Simulation summary

Calculations on the tetragonal Y2PtZn(110) surface (P4/mmm) (10.1 Å thick film) with DFT-PBEsol (remark: doubtful: it includes the strain energy of another functional's geometry) yield a specific surface energy of 1.18 J/m2.
Calculations on the (100) surface of InGaP2 (Pmn21) (4.0 Å film) with MACE-MPA-0 (machine-learned potential) yield a specific surface energy of 0.54 J/m2.
Calculations on the (010) surface of MgCd2ZnTe4 (Cm) (6.9 Å film) with MACE-MPA-0 (machine-learned potential) yield a specific surface energy of 0.21 J/m2.
With SevenNet-l3i5 (machine-learned potential), we obtain for the rutile GeO2(100) surface (P4_2/mnm) (6.6 Å thick film) a specific surface energy of 0.78 J/m2.